DFT results

O-vacancy defect in a-InGaZnO4 cooled at 270 K ps⁻¹, 168-atom sample no. 6, Fermi level at the conduction band minimum, against ½O2 by DFT-r2SCAN (remark: a learned potential made the glass; not checked against measurements) => formation energy at the most stable site (charge +2) 1.89 eV, formation energy at the most stable site (charge 0) 2.56 eV